Computed values

Compound, Symmetry, System, Theory, Remark, Result
orthorhombic-II HfO2 (001) surface, -, 6.5 Å thick film, r2SCAN meta-GGA, -, average nearest-neighbor distance ⟨d_NN⟩ 2.048 Å; film thickness measured between the outermost atomic centers 5.829 Å; minimum distance between any two atoms 1.999 Å
BN, F-43m, "(110) surface, 9.0 Å film", DFT (PBE), -, average nearest-neighbor distance ⟨d_NN⟩ 1.526 Å; film thickness measured between the outermost atomic centers 7.688 Å; minimum distance between any two atoms 1.459 Å
B19 WIr, Pmma, "(100) surface, 4.4 Å film", r2SCAN meta-GGA, -, average nearest-neighbor distance ⟨d_NN⟩ 2.585 Å; film thickness measured between the outermost atomic centers 2.130 Å; minimum distance between any two atoms 2.582 Å
ZrAlN2 (10-10) surface, #164, 10.4 Å thick film, DFT (PBE), -, average nearest-neighbor distance ⟨d_NN⟩ 2.061 Å; film thickness measured between the outermost atomic centers 9.175 Å; minimum distance between any two atoms 1.981 Å
bulk Janus 3R-MoSSe, -, "nanosheet, 3 ML", PBE+D3(BJ), -, average nearest-neighbor distance ⟨d_NN⟩ 2.446 Å; distance between the outermost atomic planes 15.57 Å; mean interlayer distance 6.166 Å
marcasite-type NiAs2 (100) surface, -, 11.8 Å thick film, DFT (PBEsol), -, average nearest-neighbor distance ⟨d_NN⟩ 2.291 Å; film thickness measured between the outermost atomic centers 11.23 Å; minimum distance between any two atoms 2.241 Å
CrNb2CN2 (001) surface, #71, 9.2 Å thick film, DFT (PBEsol), -, average nearest-neighbor distance ⟨d_NN⟩ 2.067 Å; film thickness measured between the outermost atomic centers 7.580 Å; minimum distance between any two atoms 2.015 Å
NbVAsP (100) surface, #44, 10.0 Å thick film, DFT (PBE), -, average nearest-neighbor distance ⟨d_NN⟩ 2.440 Å; film thickness measured between the outermost atomic centers 8.756 Å; minimum distance between any two atoms 2.340 Å
MnP-type CrP, Pnma, "(010) surface, 9.1 Å film", DFT (PBEsol), doubtful, average nearest-neighbor distance ⟨d_NN⟩ 2.245 Å; film thickness measured between the outermost atomic centers 7.557 Å; minimum distance between any two atoms 2.180 Å
perovskite BaZrS3 (100) surface, -, 10.6 Å thick film, r2SCAN meta-GGA, -, average nearest-neighbor distance ⟨d_NN⟩ 2.605 Å; film thickness measured between the outermost atomic centers 9.798 Å; minimum distance between any two atoms 2.344 Å
Ca3BN3 (110) surface, #123, 5.1 Å thick film, DFT (PBE), -, average nearest-neighbor distance ⟨d_NN⟩ 1.878 Å; film thickness measured between the outermost atomic centers 2.497 Å; minimum distance between any two atoms 1.362 Å
delafossite CuGaO2 (11-20) surface, -, 4.5 Å thick film, r2SCAN meta-GGA, -, average nearest-neighbor distance ⟨d_NN⟩ 1.837 Å; film thickness measured between the outermost atomic centers 2.995 Å; minimum distance between any two atoms 1.811 Å
Y2O3, -, "(0001) film, about 10 Å thick, with Al for the outermost Y", DFT (PBEsol), -, average nearest-neighbor distance ⟨d_NN⟩ 2.045 Å; distance between the outermost atomic planes 7.277 Å; nearest-neighbor distance between a substituted site and the rest of the film 1.728 Å
alpha-MgCl2, #166, "nanosheet, 2 ML", PBE+D3(BJ), -, average nearest-neighbor distance ⟨d_NN⟩ 2.506 Å; distance between the outermost atomic planes 8.643 Å; mean interlayer distance 5.883 Å
CdSb-type ZnAs (010) surface, -, 11.0 Å thick film, DFT (PBE), -, average nearest-neighbor distance ⟨d_NN⟩ 2.476 Å; film thickness measured between the outermost atomic centers 9.090 Å; minimum distance between any two atoms 2.449 Å
In5N2P3, Imm2, "(100) surface, 5.8 Å film", DFT (PBEsol), -, average nearest-neighbor distance ⟨d_NN⟩ 2.277 Å; film thickness measured between the outermost atomic centers 4.799 Å; minimum distance between any two atoms 2.079 Å